First-principles data

## Tb2Os2Al in Immm, #71
r²SCAN, for the best-conducting or the mean polarisation results
remark: above a zero of ε1 at 2.68 eV that is too damped to count
lowest plasmon energy for the electric field along the most conductive direction or averaged over directions: 15.63 eV

## SrY2O4(001) slab in Pnma, #62
r2SCAN meta-GGA results
IP: 5.36 eV